BaPtP [P-6m2]
functional: r2SCAN
volume per atom: 24.2 Å3/atom

LiAg2NiSbO5 [C2/m]
functional: a learned potential, on a structure that the potential relaxed and DFT didn't
volume of the MLFF-optimized structure without DFT optimization: 12.45 Å3/atom
MLFF formation energy E_form of the MLFF-optimised structure without DFT re-optimisation: -1.263 eV per atom
machine-learned force field energy above the hull of competing phases (MLFF-optimised geometry, not optimised by DFT): 15 meV/atom